DFT-r2SCAN predicts that γ2-Zn3Au has a Zn–Zn nearest-neighbor distance of 2.57 Å and an Au–Zn nearest-neighbor distance of 2.67 Å.